DFT-LDA run on Cd2ZnSSe2 [Pm], neutral Cd vacancy (site 2 of 4), 48-atom cell finished: net μ_spin per cell = 0.054 Bohr magnetons, maximum atom-resolved spin moment = 0.005 Bohr magnetons